Simulation summary

With r²SCAN, we obtain for SSe$_{2}$Zn$_{3}$ (space group #9) an a-axis length of 6.824 angstrom, a cell parameter along the b axis of 11.82 angstrom, a lattice constant c of 6.821 angstrom, a ρ$_{calc}$ of 4.942 g cm⁻³, a mean distance to the closest neighbouring atom of 2.376 angstrom and a lattice parameter β (conventional cell) of 109.4 °.
Calculations on Be2Zn3CdSe2Te4 (space group C2) with HSE06 yield an a-axis length of 5.867 angstrom, a cell parameter along the b axis of 17.87 angstrom, a lattice constant c of 5.867 angstrom, a ρ$_{calc}$ of 5.373 g cm⁻³, a mean distance to the closest neighbouring atom of 2.501 angstrom and a lattice parameter β (conventional cell) of 90.36 °.
With r²SCAN, we obtain for BaMg2O3 (space group Immm) (at 8 GPa) an a-axis length of 3.526 angstrom, a cell parameter along the b axis of 4.092 angstrom, a lattice constant c of 10.32 angstrom, a ρ$_{calc}$ of 5.216 g cm⁻³, a mean distance to the closest neighbouring atom of 2.106 angstrom and a shortest Mg nearest-neighbour distance of 1.974 angstrom.
Calculations on Ga$_{2}$SeTe$_{2}$ (space group #44) with r²SCAN yield an a-axis length of 4.147 angstrom, a cell parameter along the b axis of 12.22 angstrom, a lattice constant c of 5.971 angstrom, a ρ$_{calc}$ of 5.200 g cm⁻³, a mean distance to the closest neighbouring atom of 2.473 angstrom and a shortest Te nearest-neighbour distance of 2.649 angstrom.